First-principles data

| compound | case | theory | remark | Ea (from the adsorbed state) [eV] | ΔETS vs. isolated reactants [eV] | reverse barrier height measured from the adsorbed product state [eV] | overall energy barrier (largest increase from any state to a subsequent one, including desorption) [eV] |
|---|---|---|---|---|---|---|---|
| α-cristobalite SiO2 cut along the (101) plane and hydroxylated to 4.9 Q³ Si–OH groups per nm² | etch step (*O)SiF3 + COF2(g) → *OCOF + SiF4(g) (COF2 breaking the last Si-O back bond; once the site has reacted with 2 HF), simulation cell of 1.63 nm² | r²SCAN+rVV10 | this method missed its lab check on barriers | 2.17 | 1.77 | 2.35 | 2.17 |